First-principles data

HSE06 run on Ga7AlAs8 (space group F-43m), substitutional Ag on the Ga site (AgGa), ordered alloy, 24g, As×4 at 2.46 Å on average finished: distance between Ag and its nearest neighbor As in the 0 charge state = 2.51 angstrom, displacement of Ag from the lattice site in charge state 0 = 0.02 angstrom